{"formula": "SiO2(101) (α-cristobalite, 4.9 OCH3 nm⁻²)", "case": "C atom (in C6H6N; bonded to 2 C and N) of reacted aniline (split into C7H9N (with CH3 from the slab, with no bond to the surface) and H (on O)), adsorption density 0.61 nm⁻²", "xc": "r2SCAN ΔSCF on r2SCAN+rVV10 geometries", "remark": "not checked against measurements; other products may be lower", "C 1s core-electron binding energy shift (ΔCEBE) relative to C bonded to N and 2 C in an isolated aniline molecule [eV]": -1.02, "initial-state part of the C 1s shift (relative to C bonded to N and 2 C in gaseous aniline) [eV]": -0.25, "final-state (screening) part of the C 1s shift (relative to C bonded to N and 2 C in gaseous aniline) [eV]": -0.77}
{"formula": "hydroxylated monoclinic HfO2(-111) surface (2.3 terminal OH/nm², 2.3 bridging OH/nm²)", "case": "C atom (in C6H14O2Ti; bonded to 3 H and C; 3.6 Å above the adsorbate-free surface's top heavy atom; one of 2 alike) of the adsorbed product of the step O-H* + O-Ti(OiPr)3* → (O)2Ti(OiPr)2* + iPrOH (earlier: Ti(OiPr)4 binds at O-H and loses OiPr as iPrOH), adsorption density 0.76 nm⁻²", "xc": "r2SCAN ΔSCF on r2SCAN+rVV10 geometries", "remark": "not checked against measurements; the product may have lower forms", "core-level C 1s binding-energy shift (relative to C bonded to 3 H and C in gaseous Ti(OiPr)4) [eV]": -0.15, "initial-state part of the C 1s shift (relative to C bonded to 3 H and C in gaseous Ti(OiPr)4) [eV]": 0.54, "final-state (screening) part of the C 1s shift (relative to C bonded to 3 H and C in gaseous Ti(OiPr)4) [eV]": -0.69}
{"formula": "NH2/NH-terminated a-Si3N4 (4.3 NH2 nm⁻², 4.3 NH nm⁻²)", "case": "C atom (in C11H20O2; bonded to H and 2 C) of reacted 2,2,6,6-tetramethyl-3,5-heptanedione (enol) (inserted into a surface Si-N bond), adsorption density 0.43 nm⁻²", "xc": "HSE06 ΔSCF on r2SCAN+rVV10 geometries", "remark": "not checked against measurements; one small patch, and a learned potential made the glass; the surface is metastable, as it has a lower form; other products may be lower", "core-level C 1s binding-energy shift (relative to C bonded to H and 2 C in gaseous Hthd) [eV]": -1.71}
{"formula": "pristine tungsten (110) substrate", "case": "C atom (in C10H9ClHf; bonded to 2 C and Hf, and to 2 W of the surface) of reacted HfCp2Cl2 (split into C10H9ClHf (on W), H (on W) and Cl (on W)), adsorption density 0.88 nm⁻²", "xc": "r2SCAN ΔSCF on r2SCAN+rVV10 geometries", "remark": "not checked against measurements; other products may be lower", "core-level C 1s binding-energy shift (relative to C bonded to H, 2 C and Hf in gaseous HfCp2Cl2, after adding the adsorbate-free surface's work function) [eV]": -1.39}